Calculated properties

(101)-oriented α-cristobalite SiO₂ with a single-silanol surface concentration of 4.9 × 10¹⁴ cm⁻², surface O atom (bonded to Si, and to W of the adsorbate; 0.4 Å below the adsorbate-free surface's top heavy atom) beside the adsorbed product of the step O-WCl3(OH)* + H2O → O-WCl2(OH)2* + HCl (earlier: WCl5 binds at O-H and loses Cl as HCl, then H2O replaces the grafted group's Cl with OH, releasing HCl), adsorption density 0.61 nm⁻² / PBEsol ΔSCF on r²SCAN+rVV10 geometries (remark: its lab check passed, but had no case like this; the product may have lower forms) / O 1s core ionization energy (relative to the vacuum level of the surface with no adsorbate, calibrated using one experimental peak) 537.54 eV / ΔE_B(O 1s) relative to the substrate line -0.40 eV
non-crystalline In-Ga oxide of metal composition In:Ga = 1:1, Ga atom (bonded to 4 O; to 5 O without the defect; 2.42 Å from the defect) at an O vacancy holding two H (charge 0; as two H on metals; the missing O was bonded to 3 Ga; nearest metals Ga at 1.6 Å, Ga at 2.1 Å, Ga at 2.4 Å, In at 3.3 Å and Ga at 3.4 Å) / HSE06 on r²SCAN geometries (remark: such values missed their lab check; a learned potential made the glass; includes a lasting rearrangement of the glass) / ⁷¹Ga quadrupolar coupling constant C_Q 18.8 MHz
gas-phase reaction LaCp2(NCO) → LaCp2 + NCO / a collision-limit estimate on r²SCAN-D4//PBE0-D3(BJ) (remark: not checked against measurements) / upper limit of log10 k∞ (k∞ in s⁻¹) at 200 °C -36.2 / upper limit of log10 k∞ (k∞ in s⁻¹) at 300 °C -26.6 / upper limit of log10 k∞ (k∞ in s⁻¹) at 400 °C -19.9
polar orthorhombic Hf₀.₂₅Zr₀.₇₅O₂ (space group 29) with cation-site Gd at 6.25% and compensating O vacancies on 1.56% of the O sublattice, zero external stress, single Zr₂₃Hf₇Gd₂O₆₃ SQS cell, concerted ferroelectric switching via tetragonal geometry / DFT (LDA) (remark: not checked against measurements) / polarization reversal barrier 33.4 meV per formula unit / relative energy of the reversed state (initial state = 0, dopants not redistributed) 17.7 meV per formula unit / half the switched polarization along c 50.6 μC/cm2
non-crystalline Ga-Zn oxide of metal composition Ga:Zn = 2:1, O atom (bonded to 3 Ga; 2.95 Å from the defect) at interstitial H (charge +1; as a hydroxyl; nearest metals Ga at 2.5 Å, Ga at 2.6 Å, Ga at 2.7 Å, Zn at 2.9 Å and Ga at 2.9 Å) / HSE06 on r²SCAN geometries (remark: such values missed their lab check; a learned potential made the glass; includes a lasting rearrangement of the glass) / ¹⁷O NMR quadrupolar coupling parameter C_Q 6.25 MHz
pristine GaAs(110), S atom (in F3S, which has no bond to the surface; bonded to 3 F) of reacted SF6 (split into F3S (with no bond to the surface) and 3 × F (on Ga)), adsorption density 0.74 nm⁻² / r²SCAN on r²SCAN+rVV10 geometries (remark: other products may be lower) / Q_Bader of S (ground state) 2.65 e
gaseous Ga(CH2Ph)Cl2, name: (benzyl)dichlorogallium / binary-encounter-Bethe (BEB) theory on G0W0 levels//ωB97X-D3(BJ) (remark: not checked against measurements) / total electron-impact ionization cross section at 10 eV 0.266 Å² / total electron-impact ionization cross section at 12 eV 1.09 Å² / total electron-impact ionization cross section at 15 eV 4.14 Å² / total electron-impact ionization cross section at 20 eV 10.0 Å² / total electron-impact ionization cross section at 30 eV 18.2 Å² / total electron-impact ionization cross section at 50 eV 24.6 Å²
the gas-phase protolysis Ni(EtCp)2 + N2H4 → Ni(NH2NH)(EtCp) + EtCpH, EtCpH: 1-ethylcyclopentadiene / ωB97X-D3(BJ) / S(TS) − S(separated reactants) at 298 K and 1 bar on the triplet path -173.9 J/(mol K) / ΔZPVE from separated reactants to the transition state on the triplet PES -7.2 kJ/mol
amorphous In-Ga-Zn oxide (In:Ga:Zn = 2:1:3), In atom (with a share of the trapped electrons; neighbours O at 2.16, 2.17 and 2.19 Å; nearest metal Zn at 2.62 Å; 4.66 Å from the defect) at interstitial H (charge -1; as a hydroxyl; nearest metals Zn at 2.1 Å, Zn at 2.3 Å, Zn at 2.4 Å, In at 2.5 Å and In at 2.7 Å) / LAK on r²SCAN geometries (remark: such values missed their lab check, which had only other elements; a learned potential made the glass; the structure isn't a minimum in HSE06; metals trap two of the electrons, and in HSE06 such forms are almost never as stable as charge +1; includes a lasting rearrangement of the glass) / ¹¹⁵In quadrupole coupling C_Q (eQV_zz/h) -322 MHz / η_Q 0.34
an O vacancy near the interface of Si2N2O on Si(001), 0.3 Å into the amorphous Si2N2O from interface 1, at a site bonded to 2 Si / HISS (remark: one site in one model; a metastable level in HSE06; includes a wider rearrangement of the stack; the carrier is trapped on other atoms nearby; the same calculation in HSE06 missed its lab check) / +1/0 CTL with respect to the VBM of Si 0.15 eV
TiSi (Pnma), dissolved Ta, rich limits set by the pure elements or spontaneous vacancies, ignoring other compounds / DFT-r2SCAN (remark: not checked against measurements) / Q_int (equilibrium, Ti-rich, from the most stable site) 6.90 eV / Q_int (equilibrium, Si-rich, from the most stable site) 8.51 eV
anatase TiO₂ (I41/amd) containing 9.1×10²⁰ cm⁻³ substitutional W on Ti sites (3.12% site fraction), neutral dopants in a periodic supercell, undoped r2SCAN lattice parameters, without SOC / DFT-r2SCAN (remark: the same calculation in HSE06 missed its lab check) / computed energy gap change of the dopant-free host with an equal number of excess electrons in a homogeneous neutralizing background 0.085 eV / optical effective mass m*_opt of the dopant-free host with as many extra electrons and a uniform neutralizing background 1.11 m_e / intraband plasma frequency of the pure host at equal electron doping with a homogeneous neutralizing background 1.51 eV
one Li atom on a suspended 1H-MoS₂ monolayer having a single upper-face S vacancy, with 6% biaxial tensile strain / r²SCAN+rVV10 (remark: not checked against measurements) / E_b(top→bottom) through the sheet, referenced to the landing site 1.91 eV / permeation barrier through the sheet from the lower side, relative to the adsorption site where the atom lands 2.14 eV
W_3/graphene, lowest-lying isomer found, unreacted with the support / DFT-PBEsol (remark: the same calculation in r2SCAN+rVV10 missed its lab check) / average adatom–adatom binding energy per atom of the cluster, isolated-adatom reference (positive = attractive) 3.31 eV / E_detach (one atom to an isolated adatom) 5.31 eV / excess energy per atom relative to the bulk metal 4.80 eV / E_b/n relative to isolated gas-phase atoms (positive = bound) 4.34 eV
non-crystalline In-Ga oxide of metal composition In:Ga = 3:1, In atom (bonded to 5 O at 2.09 to 2.22 Å) (the lower in coupling of 2 such), pristine, quenched model 6 / LAK on r²SCAN geometries (remark: such values missed their lab check, which had only other elements; a learned potential made the glass) / ¹¹⁵In quadrupole coupling C_Q (eQV_zz/h) 148 MHz
intermediate of HCl-mediated Ta-N bond scission in TaO(OH)₂-NHTaO(OH)₂ (cluster model of the surface oxide on Ta nitride) in water, 3 further explicit waters, etchant at 1 mol/L, its parts already together, a path on which the metal first binds the new group; at this point: with the bond whole and a new group other than water on the metal / ωB97M-V/SMD//B3LYP-D4 / Wiberg bond order between the central Ta and the leaving N 0.51 / IAO charge on the central Ta atom 1.79 e / leaving-nitrogen IAO charge -0.94 e / Wiberg bond order (WBO) of the new tantalum–chlorine bond 0.64
OH/H-terminated Ge(100)-(2×1) (one of each per dimer, all OH on the same side of the dimer row), surface Ge atom (bonded to 3 Ge, and to I of the adsorbate; 1.7 Å below the adsorbate-free surface's top heavy atom) beside reacted SiH2I2 (split into H3IO2Si (with H2O2 from the slab, with no bond to the surface), H (on Ge) and I (on Ge)), adsorption density 0.78 nm⁻² / r²SCAN ΔSCF on r²SCAN+rVV10 geometries (remark: its lab check passed, but had no case like this; a 3p hole stands in for the 3d one; other products may be lower) / Ge 3d5/2 core ionization energy (relative to the vacuum level of the surface with no adsorbate, calibrated using one experimental peak) 34.34 eV / ΔE_B(Ge 3d5/2) relative to the substrate line 0.49 eV / initial-state component of the Ge 3d5/2 binding energy shift with respect to the substrate line 0.40 eV / relaxation contribution to the Ge 3d5/2 chemical shift with respect to the substrate peak 0.09 eV
gas-phase dissociation InMe2(nBu) → InMe2 + nBu / CCSD(T)//ωB97X-D3(BJ) (remark: not checked against measurements) / D_0 2.60 eV
Si(100)-(2×1):Cl with Cl–Si–Si–Cl dimers, C atom (in CH3; bonded to 3 H, and to Si of the surface) of reacted Hf(MeCp)2Me(OMe) (split into C13H17ClHfO (with Cl from the slab, with no bond to the surface) and CH3 (on Si)), adsorption density 0.42 nm⁻² / PBEsol ΔSCF on r²SCAN+rVV10 geometries (remark: not checked against measurements; other products may be lower) / core-level C 1s binding-energy shift (relative to C bonded to 3 H and Hf in gaseous Hf(MeCp)2Me(OMe)) 0.65 eV
the reactant complex of the gas-phase ligand exchange ReF6 + AlH(CH3)2 → ReHF5 + Al(CH3)2F, doublet / PBE0-D3(BJ)//ωB97X-D3(BJ) (remark: not checked against measurements; strong spin-orbit coupling is left out) / relative enthalpy at 298 K (vs. separated reactants) -21.0 kJ/mol
gallium vacancy near the interface of an Al₂O₃ layer on the Ga-terminated GaAs(001) surface, 3.2 Å into the GaAs from interface 1, the upper cation-terminated (001) face of GaAs against Al2O3, at a site bonded to 4 As, Fermi level at the VBM of GaAs, against α-Ga / DFT-r2SCAN (remark: one site in one model; includes a wider rearrangement of the stack; not converged with the cell's size; not checked against measurements) / defect formation energy in charge state 0 2.53 eV
bare (11̄02) surface of α-Al₂O₃, ordered monolayer of the sulfonic acid C4H10O3S (R-SO3H → RSO3* + H*, R = butyl, H* on a surface anion) / rev-vdW-DF2 (remark: this kind of calculation missed its lab check) / most favorable packing density by energy per molecule (2.74 or 4.11) 4.11 molecules/nm²
antipolar orthorhombic (Pbca) ZrO2 with Er on 6.25% of the cation sites and compensating vacancies on 1.56% of the O sites, clamped to the polar phase's (001) plane at +2% biaxial strain, in its own lowest orientation, one quasi-random Zr30Er2O63 cell / DFT-PBEsol (remark: not checked against measurements) / energy relative to the polar o-phase (Pca2_1) film -16.2 meV per formula unit
oxygen-vacancy–nitrogen complex near the interface of an amorphous HfO₂ film on amorphous Al₂O₃, a-Al₂O₃ side of interface 1, d = 0.1 Å / TASK (remark: one site in one model; includes a wider rearrangement of the stack; the same calculation in HSE06 missed its lab check) / (+1/-1) charge transition level above the a-HfO₂ VBM 1.49 eV
bixbyite Y₂O₃, Cu on the Y site, charge +2, spin 1, on the Y site with 6 O at a mean 2.28 Å, about C1 symmetry, nucleus: O with 3 Y at 2.30 to 2.36 Å, with the most spin, mean of 2 alike / DFT-HSE06 (remark: a lower, rearranged state exists) / smallest-magnitude principal value of the ¹⁷O hyperfine tensor 40.5 MHz / intermediate-magnitude principal value of the ¹⁷O hyperfine tensor 42.0 MHz / ¹⁷O principal hyperfine coupling constant (largest in magnitude) -148 MHz / core-polarisation term of the isotropic ¹⁷O HFCC 53.8 MHz
amorphous 1:3:6 indium-gallium-zinc oxide, O atom (bonded to 2 Ga and 1 Zn; 3.75 Å from the defect) at an O vacancy holding one H (charge +1; as H on metal; the missing O was bonded to 4 Zn; nearest metals Zn at 2.0 Å, Zn at 2.0 Å, Zn at 2.9 Å, Zn at 2.9 Å and Zn at 3.3 Å) / LAK on r²SCAN geometries (remark: such values missed their lab check; a learned potential made the glass) / ¹⁷O NMR quadrupolar coupling parameter C_Q 4.81 MHz
Ir(acac)(CO)* → Ir(acac)* + CO* on the Ir(100) surface, acac: acetylacetonate / RPBE//rev-vdW-DF2 / transition-state energy relative to the adsorbed reactant 0.37 eV
gaseous AsMe2(tBu), name: (tert-butyl)dimethylarsine / r²SCAN-D4//ωB97X-D3(BJ) / adiabatic ionisation potential (AIP) 7.52 eV
intermediate formed during Si–N scission of Si(CH₃)(OH)₂-NHSiH₃ (SiCN model cluster) by H₂PO₄⁻ in water, 3 further explicit waters, etchant at 1 mol/L, associative path; at this point: adduct / B3LYP-D4/C-PCM / length of the Si–N bond to the leaving group 2.123 angstrom
amorphous 4:1:1 indium-gallium-zinc oxide, O atom (bonded to 2 In and 1 Ga; 2.86 Å from the defect) at interstitial H (charge -1; as H on metal; nearest metals Zn at 1.6 Å, In at 1.9 Å, Ga at 2.8 Å, In at 2.9 Å and Ga at 3.0 Å) / LAK on r²SCAN geometries (remark: such values missed their lab check; a learned potential made the glass; usually not the lowest form at this charge; includes a lasting rearrangement of the glass) / ¹⁷O NMR quadrupolar coupling parameter C_Q 3.16 MHz
slab model of the monoclinic Hf₀.₅Zr₀.₅O₂ (001) surface (P21/c, free-standing, 6 cation layers), planes alternating Hf and Zr, 2×1 in-plane supercell, unpassivated, 1 Ba substituting Hf plus 1 O vacancy per 53 Å² surface cell, dopants mid-film / r²SCAN+rVV10 (remark: not checked against measurements) / dopant solution energy per Ba atom, rock-salt BaO consumed and monoclinic HfO₂ released 1.503 eV per Ba
MeOH adsorbed on bare TaC(100), coverage 0.78 per nm², intact / r²SCAN+rVV10 / net Bader charge of the adsorbate 0.00 e / work function change upon adsorption -0.53 eV